4H-SiC [P63mc], interstitial Pt, net spin 0 μB at charge +2 and 1 μB at charge +1
functional: r2SCAN + one-dimensional multiphonon theory with HSE06 coupling
remark: such values missed their lab check badly, and real capture can be far faster
σ_p (direct multiphonon, 300 K, q = +1): 7.9e-18 cm²